Compound & Case & Method & Remark & Mo 3d5/2 binding energy (referenced to the Fermi level, calibrated to one measured line) [eV] & Mo 3d5/2 relative binding energy (substrate line set to zero) [eV] & Mo 3d5/2 initial-state shift vs. the substrate line [eV] & Final-state term of ΔEB(Mo 3d5/2) relative to the substrate peak [eV] \\
\hline
adsorbate-free Mo (110) facet & surface Mo atom (bonded to 10 Mo, and to O of the adsorbate; 0.1 Å above the adsorbate-free surface's top heavy atom) beside intact adsorbed SiMe3(OH), surface concentration Γ = 0.89 nm⁻² & r2SCAN ΔSCF on r2SCAN+rVV10 geometries & its lab check passed, but had no case like this & 227.93 & 0.03 & 0.18 & -0.15 \\